DFT results

MACE-MPA-0 (machine-learned potential) run on Cu2CdSnTe4 [I-42m], -1.2% biaxial strain in the (110) plane finished: cell volume per atom = 31 Å³/atom
N12 run on cubic Nb6GaGe (niobium gallium germanide) [Pm-3] finished: near-Fermi-level density of states (DOS, window half-width ≈ 0.2 eV) = 1.392 states/eV per atom